Simulation summary

At the r2SCAN level, monoclinic Ca2GaO6Sb (space group P21/c, monoclinic) (at 300 K) shows a lattice thermal conductivity within one 100 nm grain (a) of 4.8 W/(m K), a lattice thermal conductivity within one 100 nm grain (b) of 4.5 W/(m K) and a lattice thermal conductivity within one 100 nm grain (c) of 5.1 W/(m K).

At the r2SCAN level, Y2ScInS6 (space group R3) (at 600 K) shows a lattice thermal conductivity within one 100 nm grain (a) of 1.1 W/(m K), a lattice thermal conductivity within one 100 nm grain (b) of 1.1 W/(m K) and a lattice thermal conductivity within one 100 nm grain (c) of 1.1 W/(m K).